Computed values

At the HSE06 hybrid DFT level, the N–vacancy complex (N_O–V_O) in m-HfO2 shows a metastable transition level above valence band (+3/+2) of 1.47 eV, a metastable transition level below conduction band (+3/+2) of 4.21 eV, a metastable transition level above valence band (+2/+1) of 1.09 eV and a metastable transition level below conduction band (+2/+1) of 4.60 eV. According to r2SCAN meta-GGA, the C–Nb complex (C_O–Nb_Zr) in monoclinic ZrO2 (remark: C_O–Nb_Zr(+7) may not be converged) has a metastable transition level above valence band (+7/+6) of 2.02 eV. At the r2SCAN meta-GGA level, Ga on Hf's site next to Y on Zr's site in HfZrO4 (Pc) (an ordered alloy) (remark: Ga_Hf–Y_Zr(-4) can rearrange into a lower defect; some electrons of Ga_Hf–Y_Zr(-4) may be the host's own; the host may rearrange around Ga_Hf–Y_Zr(-4)) shows a metastable transition level above valence band (-3/-4) of 4.56 eV. At the r2SCAN meta-GGA level, the C–Cu complex (C_O–Cu_i) in alpha-Al2O3 (remark: the host may rearrange around C_O–Cu_i(+3); a level of C_O–Cu_i may be missing) shows a metastable transition level above valence band (+3/+2) of 0.95 eV.